uncovered (111) face of rhodium, surface Rh atom (bonded to 9 Rh, and to Br of the adsorbate; 0.1 Å above the adsorbate-free surface's top heavy atom) beside intact adsorbed HBr, adsorbed at a surface density of 1.01 × 10¹⁴ per cm² | PBEsol ΔSCF on r2SCAN+rVV10 geometries (remark: at best metastable, as a reacted form is lower) | core-level Rh 3d5/2 binding energy (from the Fermi level, calibrated to one measured line): 306.93 eV | core-level Rh 3d5/2 binding-energy shift (relative to the substrate's own line): -0.29 eV